Relaxed structures from a DFT study of the aqueous cleavage of the Si-Cl bond of Si(SiH3)3-Cl (a cluster model of silicon after a halogen's etch) by HF2⁻; no further explicit waters

They can include metastable forms and fragments. Learned potentials proposed many of the starting structures.

The reactants' complex (1 Cl, 2 F, 10 H and 4 Si atoms, charge -1, singlet), relaxed in B3LYP-D4 in a continuum of water:
17
pbc="F F F"
Si 2.826 0.002 -0.743
Si 0.75 -0.172 0.34
Si -0.062 1.96 0.894
Si -0.692 -1.573 -0.871
Cl 1.182 -1.164 2.179
F -4.461 -0.691 0.222
F -2.434 0.151 0.852
H 3.396 -1.348 -0.999
H 3.784 0.777 0.089
H 2.65 0.701 -2.045
H 1.113 2.871 1.008
H -0.757 1.964 2.202
H -0.933 2.492 -0.182
H -1.523 -2.414 0.021
H 0.153 -2.489 -1.691
H -1.531 -0.788 -1.808
H -3.46 -0.279 0.529

The products' complex (1 Cl, 2 F, 10 H and 4 Si atoms, charge -1, singlet), relaxed in B3LYP-D4 in a continuum of water:
17
pbc="F F F"
Si 1.612 -1.697 0.719
Si 0.347 0.269 0.947
Si -1.968 -0.042 0.715
Si 1.198 2.125 -0.214
Cl 0.06 -0.467 -1.942
F 0.539 0.686 2.563
F -2.547 -0.998 -2.996
H 2.719 -1.541 -0.258
H 2.229 -2.032 2.037
H 0.771 -2.854 0.32
H -2.559 0.907 -0.262
H -2.63 0.203 2.031
H -2.301 -1.429 0.303
H 0.162 2.777 -1.055
H 2.361 1.767 -1.066
H 1.67 3.14 0.775
H -1.664 -0.812 -2.616

An intermediate (1 Cl, 2 F, 10 H and 4 Si atoms, charge -1, singlet), relaxed in B3LYP-D4 in a continuum of water:
17
pbc="F F F"
Si 0.799 -1.775 1.144
Si -0.138 -0.039 -0.11
Si -2.02 -0.513 -1.412
Si 1.288 1.672 -0.821
Cl 1.056 -1.32 -2.058
F -0.957 0.825 1.201
F -0.102 1.85 3.298
H 0.288 -3.097 0.695
H 2.281 -1.776 1.035
H 0.461 -1.639 2.593
H -2.202 -1.979 -1.576
H -3.264 0.02 -0.78
H -1.909 0.107 -2.758
H 2.713 1.267 -0.701
H 1.017 2.043 -2.235
H 1.107 2.905 0.003
H -0.418 1.449 2.483
